Simulation summary

compound; space group; theory; remark; result; measured
hexagonal CaHgO2; P63/mmc; PET-OMAD-S (machine-learned potential); -; "lowest optical phonon frequency at Γ (imaginary shown as negative) 52.18 1/cm; lattice thermal conductivity (κxx + κyy + κzz)/3 at 300 K 12.46 W/mK; lattice thermal conductivity perpendicular to the c axis at 300 K 11.48 W/mK; phonon thermal conductivity along the c-axis at 300 K 14.42 W/mK; Tr(κL)/3 at 300 K with zero isotopic mass variance 12.69 W/mK"; -
KTlO2; P63/mmc; PBEsol; doubtful; static εr 13.3; -
Ni3In2Ag; P6/mmm; MACE-MPA-0 (machine-learned potential); -; "stiffness matrix element C44 32.78 GPa; ν (Hill average) 0.338; vL (polycrystal) 4.120 km s⁻¹; transverse sound velocity vt of the polycrystalline aggregate 2.039 km s⁻¹; ΘD (elastic) 263.3 K"; -
triclinic ordered Si0.5Ge0.5SSe; P1; HSE06; -; "maximum zone-centre vibrational frequency of the computational cell 536.8 1/cm; mixing enthalpy with respect to Cc GeSSe and Cc SiSSe -4.114 meV per atom"; -
monoclinic NaN3; -; HSE06; -; atomic volume 14.9 Å³ per atom; -
rhombohedral ordered Mg1.5Zn0.5SiO4; R-3m; PBEsol; -; computed bandgap 3.66 eV; -
monoclinic BaSrLaNbO6; Cm; GAM; -; "⟨ε∞⟩ 4.719; n_avg (long-wavelength limit, mean over directions) 2.172"; -
In2GaAlSb4; Amm2; PBEsol; -; B0 47 GPa; -
orthorhombic ordered Sn0.4Ge0.6; Imma; r²SCAN; -; electronic density of states near the Fermi level (within about 0.2 eV) 0.056 states/eV per atom; -
Be2HF3; C2; HSE06; -; "mean H–neighbor distance (2 nearest neighbors) 1.444 angstrom; mean F–neighbor distance (2 nearest neighbors) 1.545 angstrom"; -
KNaZn2As2; P-3m1; BLYP; -; computed smallest valence-to-conduction band gap at the same k-point 0.404 eV; -
B20 NiSi; P213; PET-OMAD-S (machine-learned potential); -; "shear modulus (VRH average) 40.57 GPa; aggregate Young's modulus Y (VRH) 113.3 GPa; stiffness matrix element C11 223.5 GPa; stiffness matrix element C12 161.5 GPa; stiffness matrix element C44 48.56 GPa; ν (Hill average) 0.396"; NiSi (Pnma): Young's modulus = 132 GPa (average in polycrystalline thin film)